DFT results

a-InGaZnO (In:Ga:Zn = 3:2:1), O atom (bonded to 1 In, 1 Ga and 1 Zn at 1.84 to 2.09 Å), defect-free, quenched sample 4 / r²SCAN (remark: such values missed their lab check; a learned potential made the glass; the sign means little, as η is near 1) / oxygen-17 quadrupolar coupling C_Q 5.21 MHz / quadrupolar asymmetry parameter η$_{Q}$ 0.93